Calculated properties

triclinic Ag2GaBSSe3 in P1, triclinic / r2SCAN meta-GGA / lowest zone-center optical phonon frequency (negative if imaginary): 31.28 1/cm / average electronic part of the relative permittivity: 7.631 / n_avg (long-wavelength limit, mean over directions): 2.763
Mn4Rh4BiSb3 in P-43m / r2SCAN meta-GGA / lowest zone-center optical phonon frequency (negative if imaginary): 86.83 1/cm